First-principles data

Task: estimate the ωB97M-V//ωB97X-D3(BJ) result for gaseous HfF4(NHMe2) (name: (dimethylamine)tetrafluorohafnium) (remark: not checked against measurements; the ion is at best metastable).
Answer: vertical detachment energy (VDE) of the anion 0.81 eV

Q: What does PBE0-D3(BJ)//ωB97X-D3(BJ) give for gaseous ZrS (name: zirconium monosulfide) (remark: not checked against measurements)?
A: The vertical detachment energy (VDE) of the anion is 1.31 eV.

Task: estimate the r2SCAN-D4//ωB97X-D3(BJ) result for gaseous IrO (name: iridium monoxide) (remark: not checked against measurements; includes a large, rough spin-orbit shift).
Answer: vertical detachment energy (VDE) of the anion 2.23 eV

Q: What does B2GP-PLYP-D3(BJ)//ωB97X-D3(BJ) give for gaseous SiH2(NMe3) (name: dihydrido(trimethylamine)silicon) (remark: not checked against measurements; the ion is at best metastable)?
A: The VDE (anion optimizes to a loose complex of fragments) is 1.15 eV.